cubic BN (F-43m) with Se on 6.25% of the N sites (5.3×10²¹ cm⁻³), periodic array of neutral dopants, at the undoped r2SCAN lattice, no spin-orbit coupling / r2SCAN meta-GGA (remark: the same calculation in HSE06 missed its lab check) / electron optical mass 0.485 m_e / bare free-carrier plasmon energy 3.89 eV
amorphous Ga-Zn oxide (Ga:Zn = 1:1), O atom (bonded to 4 Zn; 2.88 Å from the defect) at an O vacancy holding one H (charge -1; as H on metal; the missing O was bonded to 2 Ga and 2 Zn; nearest metals Ga at 1.1 Å, Ga at 1.7 Å, Zn at 2.3 Å, Zn at 2.4 Å and Zn at 3.5 Å) / r2SCAN meta-GGA (remark: such values missed their lab check; a learned potential made the glass; metals trap two of the electrons; the sign means little, as η is near 1) / ¹⁷O QCC (C_Q) 2.80 MHz / ηQ 0.91
V_Si near the SiO2/Si0.75Ge0.25(001) interface (Si0.75Ge0.25 pseudomorphic to Si), at a depth of 2.2 Å in the Si0.75Ge0.25 from interface 1, with 1 Ge + 3 Si as nearest neighbors / r2SCAN meta-GGA (remark: one site in one model; one charge is only metastable; includes a wider rearrangement of the stack; the carrier is trapped on other atoms nearby; its rebonding leaves an atom further out short of a bond; not converged with the cell's size; the same calculation in HSE06 missed its lab check) / E(-1/-2) − EV, with EV of Si0.75Ge0.25 0.70 eV
gaseous AlMe2(OEt), name: ethoxodimethylaluminium / binary-encounter-Bethe (BEB) theory on G0W0 levels//ωB97X-D3(BJ) (remark: not checked against measurements) / electron-impact ionisation rate coefficient for Maxwellian electrons at kT = 2 eV 3.3e-16 m³/s / electron-impact ionisation rate coefficient for Maxwellian electrons at kT = 3 eV 3e-15 m³/s / electron-impact ionisation rate coefficient for Maxwellian electrons at kT = 5 eV 2.1e-14 m³/s / electron-impact ionisation rate coefficient for Maxwellian electrons at kT = 10 eV 1.2e-13 m³/s